Simulation summary

We ran rev-vdW-DF2//r2SCAN+rVV10 on the reaction C6H6 → C6H5* + H* (by C-H scission) on clean tungsten (110) surface (1.13 nm² cell) (remark: r2SCAN+rVV10 missed its lab check on barriers) and found that its barrier height measured from the adsorbed state is 0.84 eV and its ΔETS (vs. separated reactants) is -1.66 eV.
We ran r2SCAN+rVV10 on the reaction CCTBA → Co2(CO)5(C6H10)* + CO (CCTBA = dicobalt hexacarbonyl tert-butylacetylene) on amorphous SiO2 with 4.1×10¹⁴ OH/cm² (1.45 nm² cell) (remark: this method missed its lab check on barriers; a lower path may exist; one patch of a glass that a learned potential made; the saddle may be that of another motion; the slab has a lower form) and found that its barrier height measured from the adsorbed state is 1.90 eV and its ΔETS (vs. separated reactants) is 0.79 eV.
We ran RPBE//r2SCAN+rVV10 on the etch step (*Ge)GeF3 + HF(g) → *GeH + GeF4(g) (HF breaking the last Ge-Ge back bond; once the site has reacted with 2 HF) on Si0.5Ge0.5(100)-(2×1), with one H on each dimer atom (1.22 nm² cell) (remark: r2SCAN+rVV10 missed its lab check on barriers; a lower path may exist; one random arrangement of the alloy) and found that its barrier height measured from the adsorbed state is 2.24 eV, its apparent activation barrier relative to the separated reactants is 2.11 eV and its reverse barrier height referenced to the adsorbed products is 1.91 eV.
When the reaction BuCCH → C6H9* + H* (by C-H scission, opening one of the surface's Si-N bonds; BuCCH = 1-hexyne) on amorphous Si3N4 surface with 4.3 NH2 nm⁻² and 4.3 NH nm⁻² (1.16 nm² cell) is calculated with optB88-vdW//r2SCAN+rVV10 (remark: r2SCAN+rVV10 missed its lab check on barriers; its edge-sharing tetrahedra may be unusually reactive; one patch of a glass that a learned potential made; the slab has a lower form), the barrier height measured from the adsorbed state is 1.61 eV and the ΔETS (vs. separated reactants) is 0.74 eV.